crystal  space group  system  method  result
tetragonal IrO2  P4_2/mnm  vacancy-mediated Fe diffusion, substitutional on the Ir site, paired with V_Ir  r2SCAN meta-GGA  net Bader charge of the Fe atom in the transition state 1.64 e; m_Fe at the TS 1.36 μB; saddle-point relaxation volume -1.7 Å^3; minimum Fe-O distance at the transition state 1.81 angstrom
cubic HfC  Fm-3m  Fe interstitial defect  r2SCAN meta-GGA  q_Bader(Fe) 0.43 e; magnetic moment on the Fe atom 2.07 μB; Ω_rel 17.5 Å^3; minimum Fe-C distance 1.96 angstrom; minimum Fe-Hf distance 2.34 angstrom
orthorhombic MoN  Pnma  vacancy-mediated Fe diffusion, Mo-site substitution plus Mo vacancy, b < c < a cell convention  r2SCAN meta-GGA  QTAIM charge of Fe in the ground-state configuration 1.26 e; Fe magnetic moment in the lowest-energy configuration 3.31 μB; relaxation volume in the lowest-energy state -6.1 Å^3; shortest Fe-N distance in the lowest-energy state 2.07 angstrom; shortest Fe-Mo distance in the lowest-energy state 2.61 angstrom